Simulation summary

Calculations on MgZrOs2C4 (P4mm) (+1% biaxial strain in the (110) plane) with PBE yield a strain along the (110) plane normal of -1.011 %. Experiment gives unstrained CuI (F-43m) an electron mass of 0.33 m_e (from emission band temperature shift, exciton-electron collision emission). With PBE+D3(BJ), we obtain for trigonal CuI (cuprous iodide) (P3m1) (+1% biaxial strain in the (0001) plane) a CBM effective mass of 0.21 mₑ. With r²SCAN+rVV10, we obtain for orthorhombic GaBNSb (Pmm2) an electronic DOS in a window of about ±0.2 eV centered on the Fermi energy of 0.157 states/eV per atom and a ⟨vF⟩ of 9.271 10⁵ m/s. In the lab, unstrained ZnS (phase not stated) shows an electron mass of 0.28 m_e (at Γ). With PBE, we obtain for 8H-zinc(II) sulfide (-3% biaxial strain in the (0001) plane, other dimensions held) a CBM effective mass of 0.18 mₑ. Calculations on AuAg3 (P63/mmc) with r²SCAN yield an electronic DOS in a window of about ±0.2 eV centered on the Fermi energy of 0.274 states/eV per atom. With PBEsol, we obtain for skutterudite cobalt triphosphide (+1.5% biaxial strain in the (111) plane) (remark: doubtful) an electronic DOS in a window of about ±0.4 eV centered on the Fermi energy of 0.061 states/eV per atom. With PET-MAD-S 1.6 (machine-learned potential), we obtain for monoclinic W3Re (P2/m) (+2% biaxial strain in the (001) plane, other dimensions held) a strain energy of 20.80 meV/atom and a mean in-plane stress (negative in compression) of 10.31 GPa. With PET-OMat-S (machine-learned potential), we obtain for trigonal LaAgOS (lanthanum silver oxysulfide) (P3m1) (+1.6% biaxial strain in the (0001) plane) (remark: without LO-TO splitting) a highest Γ-point phonon frequency of 245 1/cm.